Calculated properties

cubic PbBi12O20 (space group I23) / r²SCAN / density ρ: 9.24 g/cm^3 / decomposition energy (negative if stable): 7 meV per atom / cohesion energy: 3.89 eV/atom
monoclinic SrMg6Si2 (space group C2/m) / r²SCAN / density ρ: 2.25 g/cm^3 / decomposition energy (negative if stable): 102 meV per atom / cohesion energy: 2.50 eV/atom / D(EF): 0.25 per eV per atom